Simulation summary

r²SCAN+rVV10 predicts that wurtzite Al0.75Sc0.25N with C and O substituting for 4.17% and 4.17% of the anions, respectively (zero external stress, single Al36Sc12C2N44O2 SQS cell, lowest-lying free (unconstrained) switching path found, 48-f.u. cell) has a saddle-point volume per cation site of 22.64 Å3, a c/a ratio at the transition state of 1.513 and a calculated band-gap energy (at the transition state) of 2.88 eV.